* KLaSiO4 (Pnma): r2SCAN+U, at the ground state's structure estimated depth of the Ce³⁺ 5d level below the conduction band edge 0.08 eV
* tetragonal Cd₂OS (I4̄2d): r2SCAN+rVV10 G 15 GPa, Young modulus 42 GPa